{"compound": "Li2PdZnO4", "space_group": "P2/m", "method": "DFT (PBEsol)", "remark": "doubtful", "⟨ε∞⟩": 6.373, "isotropically averaged refractive index n(λ → ∞)": 2.525}
{"compound": "monoclinic KO3Cl", "space_group": "P21/m", "method": "DFT (PBEsol)", "⟨ε∞⟩": 2.314, "isotropically averaged refractive index n(λ → ∞)": 1.521, "experiment": "refractive index = 1.409 (monoclinic, at 589 nm, lower of two listed indices)"}
{"compound": "CsRb2Au3SbAs", "space_group": "R3m", "method": "DFT (PBEsol)", "remark": "doubtful", "⟨ε∞⟩": 8.585, "isotropically averaged refractive index n(λ → ∞)": 2.930}
{"compound": "CsRbBr2F2", "space_group": "Cmcm", "method": "DFT (PBEsol)", "⟨ε∞⟩": 2.922, "isotropically averaged refractive index n(λ → ∞)": 1.709}
{"compound": "K5AuO2Te", "space_group": "P4/mmm", "method": "DFT (PBEsol)", "⟨ε∞⟩": 3.400, "isotropically averaged refractive index n(λ → ∞)": 1.844}
{"compound": "Li8S3O", "space_group": "Pm-3m", "method": "DFT (PBEsol)", "⟨ε∞⟩": 3.870, "isotropically averaged refractive index n(λ → ∞)": 1.967, "birefringence (ne − no)": 0.000}
{"compound": "Pb4Ti2ZrSnO12", "space_group": "Fmm2", "method": "DFT (PBEsol)", "⟨ε∞⟩": 6.538, "isotropically averaged refractive index n(λ → ∞)": 2.557}
{"compound": "Rb2CaZn2SeS3", "space_group": "Cm", "method": "r²SCAN+D4", "⟨ε∞⟩": 4.234, "isotropically averaged refractive index n(λ → ∞)": 2.058}